Calculated properties

Calculations on the reaction AlH3(N(CH3)3)* → AlH2(N(CH3)3)* + H* on Al/Rh-terminated RhAl(110) precovered with 15.8 Al per nm² (lateral cell area: 1.01 nm²) with harmonic transition-state theory on rev-vdW-DF2 (remark: this method missed its lab check on clean surfaces' barriers; the surface itself rearranges; an adsorbed state may be short-lived; the barrier may be too high, as the path starts above the reactants' lowest state; may be too fast, as any rise to the separated fragments isn't counted) yield a log10(kf/s⁻¹) at 200 °C of 6.4, a log10(kf/s⁻¹) at 300 °C of 7.5 and a log10(kf/s⁻¹) at 400 °C of 8.3.
With HSE06 hybrid DFT, we obtain for a complex of one nitrogen vacancy and 2 hydrogen atoms near the interface of SiO2 on the polar surfaces of Al0.25Ga0.75N (within Al0.25Ga0.75N at 1.3 Å from interface 1, formed by SiO2 and the metal-polar (0001) surface of Al0.25Ga0.75N) (remark: one site in one model; the passivant doesn't stay bonded at the defect) a M_tot (spin) for charge state -1 of 0.00 μ_B.